First-principles data

layered hexagonal phase of AlN containing calcium at 12.5% and germanium at 12.5% of the cation sites, constrained to stay flat, stress-free, one quasi-random Al36Ca6Ge6N48 cell
functional: r2SCAN+rVV10
remark: not checked against measurements
energy relative to the wurtzite phase: 270.3 meV per formula unit

bcc Ta(110) / Al-terminated θ-CuAl2(110) junction, listed from the bottom up, matched at 10:4 surface cells, strained by up to 1.4%, each crystal's close-packed rows turned from the last one's by 3°
functional: PBEsol+SOC + Landauer transport
remark: the same calculation in r2SCAN missed its lab check on sharp joins of pure metals; an idealized interface; may not be converged; a lower structure may exist
specific resistance: 1.17 fΩ m²
mean electron reflection probability (incident from the lower Ta): 71.2 %
mean electron reflection probability (incident from the upper CuAl2): 45.4 %
Landauer conductance per area: 0.4975 ×10¹⁵ S/m²

the gas-phase reaction Si(SiH3)(NMe2)3 → Si(SiH3)(NMe2)2 + NMe2
functional: a collision-limit estimate on r2SCAN-D4//PBE0-D3(BJ)
remark: not checked against measurements
log10 of an upper bound on the high-pressure rate constant in s⁻¹ (200 °C): -18.1
log10 of an upper bound on the high-pressure rate constant in s⁻¹ (300 °C): -11.4
log10 of an upper bound on the high-pressure rate constant in s⁻¹ (400 °C): -6.7

RuCpEt(CO)2 adsorbed on Ru(0001), with a quarter layer of O in hcp hollows (2×2), coverage 0.99 per nm², intact
functional: r2SCAN+rVV10
remark: at best metastable, as a reacted form is lower in r2SCAN+rVV10
shortest bond from adsorbate C to surface Ru: 2.17 Å
shortest bond from adsorbate O to surface Ru: 2.15 Å
largest change in Ru-C bond length on adsorption: 0.137 Å
largest change in C-O bond length on adsorption: 0.087 Å
largest change in C-C bond length on adsorption: -0.024 Å

amorphous In-Ga-Zn oxide (In:Ga:Zn = 4:2:3), In atom (bonded to 6 O; 2.60 Å from the defect) at interstitial H (charge -1; as a hydroxyl; nearest metals Zn at 2.4 Å, In at 2.6 Å, In at 2.6 Å, In at 3.0 Å and In at 3.0 Å)
functional: DFT (r2SCAN)
remark: not checked against measurements; a learned potential made the glass; it may ionize in a larger cell; metals trap two of the electrons, and in HSE06 such forms are almost never as stable as charge +1; includes a lasting rearrangement of the glass; without the cell's charged background, about 0.2 eV higher per unit of positive charge; with the core hole its sign may differ
initial-state In 1s binding-energy shift (relative to its element's mean in the defect-free film): 0.01 eV
initial-state In 1s binding-energy shift (relative to the same atom without the defect): -0.05 eV

MgCp2 adsorbed on hydroxylated α-Al2O3(0001), with 15.3 bridging OH per nm², coverage 0.73 per nm², intact
functional: r2SCAN+rVV10
remark: not checked against measurements; partly dissociated, with a bond stretched by over 18%
adsorption energy (negative if bound): -0.80 eV

symmetric Ru(0001)/a-HfO2/Ru(0001) capacitor structure, interface 2
functional: hybrid DFT (HSE06)
remark: one small model of the interface; run without spin; this method failed its lab check
electron barrier from the Fermi level to the oxide's CBM: 2.70 eV

monoclinic ZrO2, Zr vacancy defect (Vac_Zr), net spin 0 μB at charge 0 and 1 μB at charge -1
functional: DD-r2SCAN
remark: a lower electronic state was found; one vibration describes it poorly; such values missed their lab check
Huang Rhys factor (charge 0, from the geometry of charge -1): 34
effective phonon energy (charge 0, along the 0/-1 configuration coordinate): 70 meV
effective phonon energy (charge -1, along the 0/-1 configuration coordinate): 31 meV

P4mm BaTiO3(001) slab between two RuO2-terminated SrRuO3(001) electrodes held at the same potential, 17 cation planes thick, ending in BaO, cubic perovskite SrRuO3 strained to fit the film, abrupt single-domain model, with Pb in place of all the outermost cations at its top interface, polarized toward the top interface, planes counted from the interface that the polarization points away from
functional: r2SCAN+rVV10
remark: not checked against measurements
density of states at the Fermi level in cation plane 7: 8.6e-07 per eV per cation
density of states at the Fermi level in cation plane 8: 1.3e-06 per eV per cation
density of states at the Fermi level in cation plane 9: 1.4e-07 per eV per cation
density of states at the Fermi level in cation plane 10: 1.4e-05 per eV per cation
density of states at the Fermi level in cation plane 11: 1.7e-06 per eV per cation
density of states at the Fermi level in cation plane 12: 0.00025 per eV per cation

interstitial O in a stack of monoclinic HfO2(001) between TaC(001) electrodes, 7.9 Å from the electrode's outer plane at interface 1, in the monoclinic HfO2, 7.5×10¹³ per cm²
functional: hybrid DFT (HSE06)
remark: one site in one model; the defect moves or rebonds away from this site
charge state at the electrode's Fermi level: -2 e
number of Bader electrons that the electrode gains from the defect: -0.83
length of the O atom's shortest bond, to Hf: 2.03 Å
Bader charge of the O atom: -1.35 e

Si4O5N2 film on the Si(001) substrate, Si dangling bond (backed by two N and one O) with added F (charge 0; 4.1 Å into the amorphous Si4O5N2 from the interface; nearest its centre are F at 0.8 Å, Si at 0.8 Å and O at 1.9 Å) in a stack
functional: PBEsol on HSE06 geometries
remark: atoms' shifts narrowly missed their lab check; one small model of the interface
initial-state Si 2p binding-energy shift caused by the defect (one atom 2.9 Å from the defect's centre): 0.01 eV
initial-state N 1s binding-energy shift caused by the defect (one atom 3.2 Å from the defect's centre): -0.03 eV
initial-state Si 2p binding-energy shift caused by the defect (one atom 3.2 Å from the defect's centre): 0.04 eV
initial-state Si 2p binding-energy shift caused by the defect (one atom 3.3 Å from the defect's centre): 0.02 eV
initial-state Si 2p binding-energy shift caused by the defect (one atom 3.6 Å from the defect's centre): -0.03 eV
initial-state O 1s binding-energy shift caused by the defect (one atom 3.7 Å from the defect's centre): -0.08 eV

amorphous InGaZnO4 (cooled at 270 K/ps), In atom (neighbours O at 2.09, 2.12, 2.12, 2.22, 2.22 and 2.34 Å; nearest metal Ga at 3.13 Å; 4.75 Å from the defect) at an O vacancy (charge +1; the missing O was bonded to 1 In, 1 Ga and 1 Zn; nearest metals Zn at 1.7 Å, Ga at 2.1 Å, In at 2.5 Å, Ga at 3.2 Å and Ga at 3.5 Å)
functional: HSE06 on r2SCAN geometries
remark: a learned potential made the glass; this form is never the stable one in HSE06
net s spin on the atom (in its PAW sphere): 0.002 electrons
net p spin on the atom (in its PAW sphere): 0.002 electrons
net d spin on the atom (in its PAW sphere): 0.001 electrons

*CNH → *CN + *H over Ir(111)
functional: harmonic transition-state theory on r2SCAN+rVV10//rev-vdW-DF2
remark: the same calculation in rev-vdW-DF2 missed its lab check on barriers
log10 of the forward rate constant in s⁻¹ (200 °C): -0.2
log10 of the forward rate constant in s⁻¹ (300 °C): 1.8
log10 of the forward rate constant in s⁻¹ (400 °C): 3.2
log10 of the backward rate constant in s⁻¹ (300 °C, per site at unit coverages): 4.4

adsorbed HCOOH on Mo(110) with preadsorbed Br at 5.3 atoms/nm², 1.12 nm² cell
functional: rev-vdW-DF2
remark: the layer rearranges into a higher form than its reference, and a lower one may exist
net Bader charge on the adsorbate: -0.96 e
work function change on adsorption: -0.08 eV
highest harmonic wavenumber of the adsorbate: 3359 cm-1

gaseous Mn2(CO)10, name: dimanganese decacarbonyl
functional: ωB97M-V without VV10//ωB97X-D3(BJ)
dipole moment: 0.00 D

the gas-phase dissociation BaI⁺ → Ba + I⁺
functional: ωB97M-V//ωB97X-D3(BJ)
remark: not checked against measurements; the ion may have a lower form
dissociation energy at 0 K: 8.44 eV

ordered Hf0.5Zr0.5O2 in Pc, vacancy–C complex (Vac_O–C_O), polar orthorhombic phase, Hf and Zr in alternate (001) planes, charge +3, spin 1/2, on the O site with 1 Hf and 2 Zr at a mean 2.11 Å and the O site with 2 Hf and 1 Zr at a mean 2.11 Å, about C1 symmetry, nucleus: Zr with 7 O at 2.09 to 2.29 Å, 3.18 Å from the atom with the most spin
functional: hybrid DFT (HSE06)
remark: the isotropic part is numerically unsure by about 3 MHz; the isotropic part lacks core polarization
isotropic ⁹¹Zr hyperfine coupling a: -22.6 MHz

step AlF(ad) + H(ad) → Al(ad) + HF(ad) on the Al termination of RuAl(100)
functional: harmonic transition-state theory on RPBE//rev-vdW-DF2
remark: a lower path, on which other bonds change too, may exist; a lower minimum lies just before the saddle
log10 of the forward rate constant in s⁻¹ (200 °C, per site at unit coverages): -9.6
log10 of the forward rate constant in s⁻¹ (300 °C, per site at unit coverages): -5.6
log10 of the forward rate constant in s⁻¹ (400 °C, per site at unit coverages): -2.7

P21/c Hf0.5Zr0.5O2 with 3.12% of the cations replaced by Ba, charge-balanced by O vacancies at 1.56% site concentration, clamped to the polar phase's (111) plane at +1% biaxial strain, in its own lowest orientation, one quasi-random Zr16Hf15BaO63 cell
functional: r2SCAN+rVV10
mean Bader charge of Ba: 1.52 e
mean Bader charge of Hf: 2.71 e
mean Bader charge of Zr: 2.67 e
mean Bader charge of O: -1.35 e

dissociative electron ionisation of an isolated SeO(OH) molecule into SeO⁺, neutral OH and 2 outgoing electrons
functional: PBE0-D3(BJ)//ωB97X-D3(BJ)
remark: not checked against measurements
thermochemical threshold energy at 0 K: 12.69 eV

dissociation of Al(acac)I2* into Al(acac)I* and I* on Al/Ni-terminated NiAl(110), acac: acetylacetonate
functional: RPBE//rev-vdW-DF2
remark: the reactant is unbound in this method, so this means little
activation barrier from the adsorbed reactant: 0.21 eV

amorphous 1:3:2 indium-gallium-zinc oxide, O atom (bonded to 2 Ga and 1 Zn; 3.00 Å from the defect) at interstitial H (charge -1; as H on metal; nearest metals In at 1.8 Å, Ga at 2.7 Å, Ga at 2.7 Å, Zn at 2.8 Å and Zn at 2.9 Å)
functional: DFT (r2SCAN)
remark: not checked against measurements; a learned potential made the glass; usually not the lowest form at this charge; without the cell's charged background, about 0.2 eV higher per unit of positive charge; with the core hole its sign may differ
initial-state O 1s binding-energy shift (relative to its element's mean in the defect-free film): -0.18 eV
initial-state O 1s binding-energy shift (relative to the same atom without the defect): -0.02 eV

reaction TaBr5(g) + SiHCl3(g) → Ta(SiCl3)Br4(g) + HBr(g)
functional: PW6B95-D3(BJ)//ωB97X-D3(BJ)
remark: not checked against measurements
activation enthalpy at 298 K (from separated reactants, singlet path): 120.8 kJ/mol

Si(001)-2×1 with all other surface sites capped by H, band of the symmetric C-H stretch of CH3 bonded to Ge (one mode per cell) at the reacting site after the step SiH3CH3(g) → SiH3* + CH3* (at the two atoms of one dimer (bare Ge and bare Ge)), 2.4 nm² cell
functional: rev-vdW-DF2
remark: not checked against measurements; the product may have lower forms
infrared intensity (per cell, field normal to the surface): 2.5 km/mol